## isolated Sc atom on unsupported graphene with a divacancy whose rim has 4 C sites occupied by N
rev-vdW-DF2 on r2SCAN+rVV10 geometries results
remark: not checked against measurements; leaving the opening costs more
barrier to pass through the sheet from where it lands: 1.10 eV

## amorphous 2:3:1 indium-gallium-zinc oxide, O atom (bonded to 2 In and 1 Ga; 3.43 Å from the defect) at interstitial H (charge +1; as a hydroxyl; nearest metals Ga at 2.6 Å, In at 2.6 Å, Ga at 2.7 Å, In at 2.8 Å and In at 3.0 Å)
DFT (r2SCAN) results
remark: not checked against measurements; a learned potential made the glass; without the cell's charged background, about 0.2 eV higher per unit of positive charge; with the core hole its sign may differ
initial-state O 1s binding-energy shift (relative to its element's mean in the defect-free film): -0.27 eV
initial-state O 1s binding-energy shift (relative to the same atom without the defect): 0.38 eV

## C54-titanium disilicide, substitutional Al impurity at the Si site
DFT (r2SCAN) results
remark: not checked against measurements
relaxation volume: 3.6 Å³
slope of the formation energy with tensile biaxial strain in the (001) plane: -41 meV/%
slope of the formation energy with tensile strain under uniaxial stress along [100]: -22 meV/%

## gaseous Mo(OH)4, name: tetrahydroxomolybdenum
ωB97M-V//ωB97X-D3(BJ) results
change in the cation's energy on relaxing from the neutral's geometry: -0.96 eV